| Crystal | Symmetry | Method | Minimum optical phonon frequency ω_min at the Γ point (imaginary modes negative) [cm-1] |
|---|---|---|---|
| HfSc5N6 | #12 | DFT-PBEsol | 174.9 |